Calculated properties

With DFT (PBEsol), we obtain for the band of the umbrella of CH3 bonded to N (4 modes per cell) at the reacting site after the step O-SiMe3* + SiH(NMe2)3 → O-SiH(NMe2)2* + SiMe3(NMe2) (earlier: SiMe3(NMe2) binds at O-H and loses NMe2 as HNMe2) on SiO2(101) (α-cristobalite, 4.9 single silanols/nm²) (A_cell = 1.6 nm²) (remark: such values missed their lab check in r2SCAN+rVV10; the product may have lower forms) a harmonic wavenumber (intensity-weighted mean) of 1384 cm-1.